Simulation summary

KTl2In3Br6 (C2/m) by r2SCAN+rVV10 → electron effective mass m* 0.49 m_e
CsF6SrTi (Imma) by r2SCAN+U → electron effective mass m* 10.00 m_e
NiSbO4 (Imma) by r2SCAN+U → electron effective mass m* 3.00 m_e
F5Fe3O (Cmmm) by r2SCAN+U → electron effective mass m* 44.00 m_e
C6H5N3O4 (P-1) by r2SCAN+rVV10 → electron effective mass m* 13.00 m_e
AgRhS2 (P3m1) by r2SCAN meta-GGA → electron effective mass m* 0.34 m_e
GaNiO4Zn (C2/c) by r2SCAN+U → electron effective mass m* 1.10 m_e
Ag4Ge2HgS7 (Cc) by r2SCAN meta-GGA → electron effective mass m* 0.18 m_e
C12H12BrP (C2/m) by r2SCAN+rVV10 → electron effective mass m* 2.10 m_e
C10H11ClN2OS (P-1) by r2SCAN+rVV10 → electron effective mass m* 5.40 m_e
CrGdI6 (C2) by r2SCAN+U+rVV10 → electron effective mass m* 2.20 m_e
FeMn2O6Ta (R3) by r2SCAN+U → electron effective mass m* 19.00 m_e